DFT results

ωB97X-D3(BJ) run on gaseous MgHCl⁺, doublet, cation of: chlorohydridomagnesium finished: r(Mg-H) = 2.299 Å, r(Mg-Cl) = 2.107 Å, Cl–Mg–H angle = 179 deg
ωB97X-D3(BJ) run on gaseous MgH(NEtMe), name: (ethylmethylamido)hydridomagnesium finished: magnesium–hydrogen distance (centre to ligand) = 1.700 Å, r(Mg-N) = 1.904 Å, H–Mg–N angle = 177 deg
ωB97X-D3(BJ) run on gaseous MgH(NH2), name: amidohydridomagnesium finished: magnesium–hydrogen distance (centre to ligand) = 1.697 Å, r(Mg-N) = 1.892 Å, H–Mg–N angle = 180 deg